Ta2C/4H-SiC(0001)
functional: r2SCAN with HSE06 band edges
remark: this method failed its lab check
n-type Schottky barrier height: 0.11 eV
p-type Schottky barrier height: 3.02 eV

YSF(10-10) covered by YPd3(100)
functional: r2SCAN+rVV10 with HSE06 band edges
remark: this method failed a lab check: a barrier's change between two metals on one substrate
n-type Schottky barrier height: 1.20 eV
p-type Schottky barrier height: 2.33 eV

CdZnTe2(100) [zincblende (110)] covered by V2AlC(10-10)
functional: r2SCAN+rVV10 with HSE06 band edges
remark: this method failed a lab check: a barrier's change between two metals on one substrate
n-type Schottky barrier height: 0.72 eV
p-type Schottky barrier height: 0.81 eV

Co2Si/Si(001), with segregated Ga
functional: r2SCAN with HSE06 band edges
remark: this method failed its lab check
n-type Schottky barrier height: 0.53 eV
p-type Schottky barrier height: 0.59 eV

Pnma FeB(110) on Fm-3m MnO(100)
functional: r2SCAN+rVV10 with HSE06 band edges
remark: this method failed a lab check: a barrier's change between two metals on one substrate
n-type Schottky barrier height: 1.27 eV
p-type Schottky barrier height: 1.74 eV

P63/mmc Tb(0001) on P63/mmc CuScO2(10-10)
functional: r2SCAN+rVV10 with HSE06 band edges
remark: this method failed a lab check: a barrier's change between two metals on one substrate; 4f levels left out
n-type Schottky barrier height: 1.60 eV
p-type Schottky barrier height: 2.05 eV

TiSi2/In2AsP(001)
functional: r2SCAN with HSE06 band edges
remark: this method failed a lab check: a barrier's change between two contacts on one III–V crystal; this method failed a lab check: a barrier's change between two nitrides or other such compounds on Si or Ge
n-type Schottky barrier height: -0.28 eV
p-type Schottky barrier height: 1.03 eV

TiAl/Ge(110)
functional: r2SCAN with HSE06 band edges
remark: this method failed its lab check
n-type Schottky barrier height: 0.46 eV
p-type Schottky barrier height: 0.19 eV

Rh2Ge/diamond(001)
functional: r2SCAN with HSE06 band edges
remark: this method failed its lab check
n-type Schottky barrier height: 4.63 eV
p-type Schottky barrier height: 0.67 eV

TaPt2/InAlP2(001)
functional: r2SCAN with HSE06 band edges
remark: this method failed its lab check
n-type Schottky barrier height: 1.21 eV
p-type Schottky barrier height: 1.02 eV

Si3Ge(112) [diamond structure (110)] covered by IrO2(100)
functional: r2SCAN+rVV10 with HSE06 band edges
remark: this method failed a lab check: a barrier's change between two metals on one substrate
n-type Schottky barrier height: 0.67 eV
p-type Schottky barrier height: 0.15 eV

SrZn2As2(0001) covered by Pd2Si(10-10)
functional: r2SCAN+rVV10 with HSE06 band edges
remark: this method failed a lab check: a barrier's change between two metals on one substrate
n-type Schottky barrier height: 0.76 eV
p-type Schottky barrier height: 0.33 eV

RuSb/Si(111)
functional: r2SCAN with HSE06 band edges
remark: this method failed its lab check
n-type Schottky barrier height: 0.33 eV
p-type Schottky barrier height: 0.78 eV

Ba3P14(011) covered by CuAl(11-2)
functional: r2SCAN+rVV10 with HSE06 band edges
remark: this method failed a lab check: a barrier's change between two metals on one substrate
n-type Schottky barrier height: 0.80 eV
p-type Schottky barrier height: 1.64 eV

PdS(001) covered by TaRu(101)
functional: r2SCAN+rVV10 with HSE06 band edges
remark: this method failed a lab check: a barrier's change between two metals on one substrate
n-type Schottky barrier height: -0.19 eV
p-type Schottky barrier height: 1.08 eV

BaCu2S2(001) covered by ScGe2(010)
functional: r2SCAN+rVV10 with HSE06 band edges
remark: this method failed a lab check: a barrier's change between two metals on one substrate
n-type Schottky barrier height: 0.79 eV
p-type Schottky barrier height: 1.24 eV

TaPt3 on 6H-SiC(0001)
functional: r2SCAN with HSE06 band edges
remark: this method failed its lab check
n-type Schottky barrier height: 1.25 eV
p-type Schottky barrier height: 1.66 eV

Ru2B3 on 6H-SiC(000-1)
functional: r2SCAN with HSE06 band edges
remark: this method failed its lab check
n-type Schottky barrier height: 0.85 eV
p-type Schottky barrier height: 2.06 eV

Sr0.8Al0.2O1.1/GaN interface
functional: r2SCAN with hybrid band edges
remark: a learned potential made the glass; this method failed a lab check: barrier for electrons
conduction band discontinuity ΔEc (positive if higher in Sr0.8Al0.2O1.1): 1.475 eV

Os(0001) bonded to CaF2(111)
functional: r2SCAN+rVV10 with HSE06 band edges
n-type Schottky barrier height: 3.98 eV

Zn3P2(101) covered by NiSb(0001)
functional: r2SCAN+rVV10 with HSE06 band edges
remark: this method failed a lab check: a barrier's change between two metals on one substrate
n-type Schottky barrier height: 0.78 eV
p-type Schottky barrier height: 0.39 eV

Fm-3m YH2(110) on F-43m CdS(110)
functional: r2SCAN+rVV10 with HSE06 band edges
remark: this method failed a lab check: a barrier's change between two metals on one substrate
n-type Schottky barrier height: 0.01 eV
p-type Schottky barrier height: 2.10 eV

ZrOs on diamond(001)
functional: r2SCAN with HSE06 band edges
remark: this method failed its lab check
n-type Schottky barrier height: 4.50 eV
p-type Schottky barrier height: 0.80 eV

ScAs/GaN(10-10)
functional: r2SCAN with HSE06 band edges
remark: this method failed its lab check
n-type Schottky barrier height: 0.65 eV
p-type Schottky barrier height: 2.50 eV